Computed values

| formula | space group | system | method | result |
|---|---|---|---|---|
| Sc2HfAlC | P4/mmm | - | SCAN+rVV10 | density of states within about 0.4 eV of the Fermi level 0.375 states/eV per atom |
| InGaAlP3 (indium gallium aluminum phosphide) | #20 | at the lattice parameters of InGaAlAs3 | DD-PBE0+SOC | computed band gap 1.53 eV |
| Cd3Mg3S5Te | #156 | - | SCAN+rVV10 | computed band gap 0.55 eV |
| BeZn2S3 | Imm2 | - | r²SCAN+D3(BJ)-ATM | hole mass (harmonic mean over directions) 0.480 m_e |